Calculated properties

A (010) slab of lautite (CuAsS) in Pnma (7.5 Å film) was studied in GGA-PBEsol, where its average nearest-neighbor distance equals 2.231 Å, its extent of the slab's atomic coordinates along the surface normal equals 5.936 Å and its shortest interatomic distance d_min equals 2.189 Å.
Within GGA-PBEsol, ScZnAlO4 in R3m is found to have a lowest zone-centre optic mode frequency (negative when imaginary) of 92.40 cm^-1, an ε∞ (isotropic average) of 4.230, a mean long-wavelength refractive index of 2.057 and a ne − no of -0.007.
Within GGA-PBEsol, AlIn2GaTe4 in I422 is found to have a calculated electronic band gap of 0.00 eV.
Within r²SCAN, the (100) tetragonal hafnia surface (5.3 Å film) is found to have a calculated electronic band gap of 3.10 eV. Measurements on bulk HfO2 (phase not stated) find a band gap of 5.93 eV.
Within PBE0@PBE, the (010) surface of InGa3P4 in Cm (3.9 Å film) is found to have a calculated electronic band gap of 3.22 eV.
K replacing La (KLa) in LaAu in Cmcm (1 in 12) was studied in PET-OMat-S (machine-learned potential), where its energy of substitution equals 1.45 eV.
the (001) silicon-I surface (5.4 Å film, hydrogen-capped) was studied in HSE06@PBE, where its electron affinity (EA) equals 3.07 eV.
Within HSE06, Sc4GaN5 in C2/m is found to have a calculated electronic band gap of 1.33 eV.
Within WC, NbRu2Al in Fm-3m is found to have a mean density of states in a window of roughly ±0.4 eV centred on EF of 0.116 states/eV per atom.
An atomically thin sheet of boron phosphide in P63/mmc (3 layers) was studied in LDA, where its IP equals 5.32 eV.
Sn2Ge2SSe3 in Pm was studied in PET-MAD-S 1.6 (machine-learned potential) (remark: doubtful: it includes the strain energy of another functional's geometry), where its heat of formation equals -0.31 eV atom⁻¹.
Within r2SCAN+D3(BJ), Pt2SSe3 in Pm is found to have a unit cell dimension a of 5.223 Å, a unit-cell parameter b of 3.682 Å, a lattice constant c of 6.378 Å, a density of 8.925 g/cc, an average nearest-neighbor distance of 2.456 Å and an angle β between the conventional lattice vectors a and c of 90.12 °.
Within optB88-vdW, W3S4Se2 in Cm is found to have an effective mass of electrons of 0.58 m₀.
Within GGA-PBEsol, the (11-20) InAlP2 surface in P3m1 (18.0 Å film) is found to have an IP of 5.26 eV.
Within PBE+D3(BJ), the (11-20) 2H-silicon carbide surface in P63mc (9.2 Å film, hydrogen-capped) is found to have an electron affinity (EA) of 2.18 eV.
The (11-20) surface of CdZn4Se3Te2 in R3m (6.2 Å film) was studied in optB88-vdW, where its calculated electronic band gap equals 1.98 eV.
Within GGA-PBE, the (001) barium monosilicide surface in Cmcm (22.5 Å film) (remark: doubtful: it includes the strain energy of another functional's geometry) is found to have an E_surf of 0.44 J m-2.
The (0001) surface of dhcp Al in P63/mmc (16.4 Å film) was studied in GGA-PBEsol, where its average nearest-neighbor distance equals 2.834 Å, its extent of the slab's atomic coordinates along the surface normal equals 14.15 Å and its shortest interatomic distance d_min equals 2.834 Å.
Within LDA, zinc telluride in F-43m is found to have a shear modulus (VRH average) of 26.24 GPa, a Hill-averaged Young's modulus of 68.01 GPa, an elastic modulus C11 of 78.17 GPa, an elastic modulus C12 of 44.23 GPa, an elastic modulus C44 of 35.14 GPa and an isotropic Poisson ratio (VRH) of 0.296. Experiment gives ZnTe (F-43m) a shear modulus of 23.5 GPa, a Young's modulus of 61.1 GPa, a C11 of 71.1 GPa (B3, single crystal, 295 K), a C12 of 40.78 GPa (cubic, single crystal, 298 K, constant E), a C44 of 31.1 GPa (cubic, single crystal, 298 K) and a Poisson's ratio of 0.31.
Within PET-MAD-S 1.6 (machine-learned potential), a neutral Li-on-Ga antisite defect (LiGa) in LiMg2Ga in Fm-3m (32-atom cell, from the pure elements) is found to have a defect formation enthalpy ΔHf of 0.87 eV.
the (110) CoNiAl2 surface in P4/mmm (8.0 Å film) was studied in GGA-PBE (remark: doubtful: it includes the strain energy of another functional's geometry), where its E_surf equals 1.76 J m-2.
the (11-20) Sn3SeTe2 surface in P-3m1 (8.7 Å film) was studied in HSE06@PBE, where its electron affinity (EA) equals 3.80 eV.
the (11-20) hexagonal antiperovskite Ba3NSb surface in P63/mmc (15.2 Å film) was studied in GGA-PBE, where its electron affinity (EA) equals 1.93 eV.
Within HSE06, the (11-20) wurtzite magnesium telluride surface in P63mc (6.8 Å film) is found to have a calculated direct gap Eg,dir of 3.520 eV. In experiments on bulk MgTe (β, wurtzite, P63mc), the band gap is 3.49 eV (direct).